Calculated properties

| formula | space group | system | functional | result |
|---|---|---|---|---|
| HfVS4 | P-3m1, No. 164 | - | PBEsol | N(E) within ~0.4 eV of EF 0.407 states/eV per atom; spin polarisation near the Fermi level 77.37 %; maximum atom-resolved spin moment 1.365 Bohr magnetons |
| TiCo2P2 | P-3m1, No. 164 | Fe_{Co} center, 25% Fe-doped | LAK | N(E) within ~0.4 eV of EF 0.705 states/eV per atom |
| Na3B20 | P2/m, No. 10 | F_{B} center (site 2 of 6), 1 out of 40 | r²SCAN | N(E) within ~0.4 eV of EF 0.080 states/eV per atom |
| rocksalt titanium monocarbide | - | - | WC | N(E) within ~0.4 eV of EF 0.153 states/eV per atom |